DFT results

| Formula | Space group | System | Theory | Remark | Result |
|---|---|---|---|---|---|
| L12 AgPt3 | - | (311) slab, 5.9 Å thick | HSEsol | - | work function Φ 5.16 eV |
| tetragonal Ni6SbTe2 | I4mm, tetragonal | (100) slab, 5.6 Å thick | r²SCAN | doubtful: the cells may differ in a second way, such as a distortion that only some of them made, so their differences needn't come from the stated change | film thickness (nucleus to nucleus) 4.826 Å |
| tetragonal intermetallic Ir4PtAl5 | P4/mmm, tetragonal | - | r²SCAN+SOC | doubtful: it includes the strain energy of another functional's geometry | ΔHf -0.99 eV/atom |
| cubic intermetallic V7Co | Im-3m, cubic | Zr incorporated on the vanadium sublattice (Zr_V) (next to 8 V), 1 out of 28 | r²SCAN | - | substitution energy 1.48 eV |